First-principles data

Calculations on Ti3Ir2CoIn2Al in Amm2 with DFT (LDA) yield a density of states within about 0.4 eV of the Fermi energy of 0.653 states/eV per atom, a degree of spin polarisation around E_F of 0.76 % and a largest on-site spin moment of 0.252 μ_B. With DFT-HSE06, we obtain for the (100) surface of VAu in P21/m (10.9 Å film) a theoretical band-gap energy of 0.00 eV. With DFT-HSE06, we obtain for a (10-10) film of Na3Sr3Sb2Bi (about 14 Å thick (on the ordered crystal's own axes)) a theoretical minimum direct energy gap of 0.867 eV. With DFT (LDA), we obtain for a (101) slab of Ti4CoGe3 in I4/mcm (11.0 Å film) (remark: doubtful: it includes the strain energy of another functional's geometry) a surface formation energy of 2.08 J m-2. With DFT-r2SCAN, we obtain for BeTi in Pm-3m an a-axis length of 2.927 angstrom. In the lab, it shows a = 2.94 Å (B2, CsCl type, metastable phase, approximate stoichiometry). With DFT-PBEsol, we obtain for Mg3ZnBi2Sb2N8 in P1 an electron effective mass of 0.63 m0. Calculations on the (100) surface of K2CaBr4 in C2/m (6.1 Å film) with DFT-HSE06 yield a theoretical minimum direct energy gap of 5.266 eV. Calculations on CaScSb in I4/mmm with SevenNet-0 (machine-learned potential) yield an elastic stiffness coefficient c44 of 17.95 GPa, a Voigt-Reuss-Hill Poisson ratio ν_VRH of 0.336, a longitudinal acoustic velocity (polycrystalline average) of 4.006 km/s, a speed of sound (shear waves, polycrystal) of 1.993 km/s and a Debye temperature from elastic constants of 221.3 K. Calculations on Ca4H7F in P-43m with DFT-PBEsol yield a formation energy from the elements of -1.00 eV per atom. Calculations on a neutral In interstitial in In2Ga2BAs5 in Cm (50-atom cell) with DD-PBE0 (remark: doubtful: a hybrid seldom loses a moment, so this one has probably kept a false state from its start) yield a theoretical width of the largest electronic gap close to E_F of 0.374 eV, a theoretical energy gap between occupied and unoccupied states of 0.000 eV, a net spin magnetisation per cell of 0.000 μ_B and a largest on-site spin moment of 0.000 μ_B. Calculations on a substitutional tellurium impurity at the boron site (Te(B)) in silver tetracyanoborate in P-43m (1 in 4) with AM05 yield a net spin magnetisation per cell of 1 μ_B and a largest on-site spin moment of 0.405 μ_B. With TM, we obtain for LaY5PSb5 in Cm (remark: doubtful: it includes the strain energy of another functional's geometry) an excess enthalpy over a mechanical mixture of C2/m La6PSb5 and C2/m Y6PSb5 of 4.921 meV/atom. Calculations on neutral hafnium on the platinum site (Hf(Pt)) in Hf2PtS6 in P-3m1 (36-atom cell) with r²SCAN+rVV10 yield a theoretical width of the largest electronic gap close to E_F of 1.065 eV and a theoretical energy gap between occupied and unoccupied states of 1.065 eV. With DFT-HSE06, we obtain for a substitutional strontium impurity at the tantalum site (Sr(Ta)) in L12 TaRh3 (1 in 8) (remark: doubtful) a substitution energy of 3.55 eV. With DFT-HSE06, we obtain for a substitutional molybdenum impurity at the hafnium site (Mo(Hf)) (13-fold site) in Hf6CoGa2 in P-62m (5.56% Mo) a density of states within about 0.4 eV of the Fermi energy of 0.688 states/eV per atom. With HLE17, we obtain for a free-standing 2D crystal of InGaTe2 in P3m1 (1 layer) (remark: doubtful) an ionization potential (IP) of 6.57 eV.